{"compound": "AcPtI", "system": "two-dimensional structure", "method": "PBEsol", "electron affinity (EA) [eV]": 4.01}
{"compound": "Ir₆Zn₃Al₂Ga", "space_group": "Cmmm", "method": "PBEsol", "longitudinal acoustic velocity (polycrystalline average) [km/s]": 5.110, "polycrystalline shear wave velocity [km/s]": 2.756, "Debye temperature from elastic wave velocities [K]": 385.6}
{"compound": "AgNCO", "space_group": "R-3", "system": "Cd(Ag) center, 8.33% Cd doping", "method": "WC", "total spin moment per cell [Bohr magnetons]": 0.999, "max. atomic spin moment m_s [Bohr magnetons]": 0.183}
{"compound": "YTaN2", "space_group": "R-3m", "system": "(10-10) surface, 5.6 Å film", "method": "HSE06", "theoretical bandgap energy [eV]": 0.00}
{"compound": "KNa₂Cu₃P₂", "space_group": "R-3m", "system": "Mg(Na) center, 1/8 substitution", "method": "LDA", "theoretical energy of the lowest unoccupied state relative to the highest occupied state [eV]": 0.000}
{"compound": "In₂Ga₃As₃Sb₂", "space_group": "Cm", "system": "Te(As) center (site 1 of 3), 1/9 substitution", "method": "optB88-vdW", "remark": "doubtful: it includes the strain energy of another functional's geometry", "substitution energy [eV]": 0.02}
{"compound": "AgAu3Sn", "space_group": "C2/c", "method": "optB88-vdW", "remark": "doubtful: it includes the strain energy of another functional's geometry", "E_form [eV per atom]": -0.01}
{"compound": "NiAg₅Au₂In₁₆", "space_group": "I222", "method": "SG4", "theoretical bandgap energy [eV]": 0.00}
{"compound": "MoCoNi₂Si₅", "space_group": "I-4m2", "system": "(100) slab, d_slab = 3.8 Å", "method": "PBEsol", "E_surf [J/m^2]": 1.83}
{"compound": "LiLa2FeO6", "space_group": "R-3", "method": "WC", "remark": "not the ground state", "theoretical width of the largest electronic gap close to E_F [eV]": 0.690, "theoretical energy of the lowest unoccupied state relative to the highest occupied state [eV]": 0.690}
{"compound": "Pt4CuAl7", "space_group": "R3m", "system": "neutral Cu-on-Al antisite (site 1 of 7), 48-atom cell, from the pure elements", "method": "AM05", "remark": "doubtful: it includes the strain energy of another functional's geometry", "ΔE_f [eV]": 1.52}
{"compound": "rock-salt PbTe", "space_group": "Fm-3m", "system": "Pd substituting for Pb, 1 in 16", "method": "PBEsol", "substitution energy [eV]": 1.59}